DFT results

1. bare W(110) versus amorphous Si3N4 with 4.3 NH2 and 4.3 NH per nm², initial uptake of Si2Cl6 after the inhibitor aniline (100 Pa; a full layer wherever it stays), precursor at 10 Pa: transition-state theory on optB88-vdW//r2SCAN+rVV10 (no better than guessing on published processes) (remark: r2SCAN+rVV10 missed its lab check on sticking probabilities; first steps on ideal surfaces, not a film's selectivity; one patch of a glass that a learned potential made; the limits are for a further step that takes 1 s or no time; the slab has a lower form; this approach missed its lab check on selectivity; uptake on W(110) is rough) lower bound on the base-10 logarithm of the uptake rate on W(110) relative to Si<sub>3</sub>N<sub>4</sub> at 400 °C -0.9, lower bound on the base-10 logarithm of the uptake rate on W(110) relative to Si<sub>3</sub>N<sub>4</sub> at 550 °C -3.0, maximum log10 ratio of uptake rates, W(110) over Si<sub>3</sub>N<sub>4</sub>, at 400 °C (upper bound) 2.1, maximum log10 ratio of uptake rates, W(110) over Si<sub>3</sub>N<sub>4</sub>, at 550 °C (upper bound) 2.7